At the r2SCAN meta-GGA level, Zn2VIO7 [Pc, no. 7] shows a 3d orbital population per Zn atom (occupied states) of 9.9, a mean energy of the filled zinc 3d states measured from the valence band edge of -4.15 eV, a 3d orbital population per V atom (occupied states) of 2.9, a mean energy of the filled vanadium 3d states measured from the valence band edge of -3.19 eV, a 5p orbital population per I atom (occupied states) of 2.2 and a mean energy of the filled iodine 5p states measured from the valence band edge of -5.49 eV.
According to r2SCAN meta-GGA, Sc5Zn2Bi [I4/mcm, no. 140] has a Bi quadrupolar coupling magnitude of 131 MHz and a Bi NQR frequency ν_NQR (highest line) of 21.9 MHz.
According to r2SCAN meta-GGA, Ba2TaO4 [I4/mmm, no. 139] has a Re εr at 633 nm wavelength of 0.93 and an imaginary part of the relative permittivity at 633 nm of 0.48.
At the r2SCAN meta-GGA level, Nb6BiSb [Pm-3, no. 200] shows a N(EF) of 0.32 per eV per atom.
According to r2SCAN meta-GGA, Zr2Pd2CuAuIn2 [P-4m2, no. 115] has a heat of formation of -0.58 eV/atom.
At the HSE06 hybrid DFT level, Sr2YBiCu2O7 [Ima2, no. 46] shows a calculated smallest direct gap of 2.19 eV and a bandgap calculated with spin–orbit coupling (SOC) of 2.15 eV.
According to HSE06 hybrid DFT, FrKS [P4/nmm, no. 129] has a calculated band gap of 2.95 eV.
According to r2SCAN shifted to the HSE06 gap, ZnRuTaO6 [P42nm] has an ordinary refractive index at 589 nm of 2.94 and a refractive index along the c axis at 589 nm of 2.87.
At the r2SCAN meta-GGA level, Pd3Se2 [C2/c, no. 15] shows a lightness in the CIE L*a*b* color space of 79, a CIELAB red-green coordinate a* of 3, a CIE b* of 2 and a C* of 4.
At the r2SCAN meta-GGA level, Ti2Ir5Ge [Pbam, no. 55] shows an interband contribution to ε2 at 0.5 eV of 26, an interband contribution to ε2 at 0.75 eV of 30, an interband contribution to ε2 at 1 eV of 27, an interband contribution to ε2 at 1.25 eV of 24, an interband contribution to ε2 at 1.5 eV of 30 and an interband contribution to ε2 at 2 eV of 34.
According to r2SCAN meta-GGA, Ni4Cu [I4/m] has a N(EF) of 0.94 per eV per atom.
At the r2SCAN shifted to the HSE06 gap level, LiYbAlCl6 [P-31c] shows a direct absorption onset at α = 1 μm⁻¹ of 3.40 eV, a calculated optical absorption onset relative to Eg of 0.01 eV, a direct absorption onset at α = 10 μm⁻¹ of 3.48 eV, a coefficient of direct absorption for 589 nm light of 0.00 per μm and a theoretical maximum power conversion efficiency of a 0.5 μm thick solar cell from direct absorption of 1.7 %.